Simulation summary

At the r2SCAN+D3(BJ) level, trigonal SnSi2C3 in P3m1 shows an average volume per atom of 12 Å³ per atom.
At the r2SCAN meta-GGA level, monoclinic NiIrRu2 in P2/m (at 5 gigapascals) shows an average volume per atom of 13 Å³ per atom.
At the DFT (PBEsol) level, SbNbO4 in Pna21 (-1% biaxial strain in the (001) plane) shows a static k value of 63.
In experiments on unstrained GeO2 (rutile, P42/mnm), the optical gap is 5.35 eV (direct-allowed transition). According to DFT-LDA, ideal β-cristobalite GeO2 in Fd-3m (using the TiO2 cell parameters) has a computed band gap of 1.0 eV.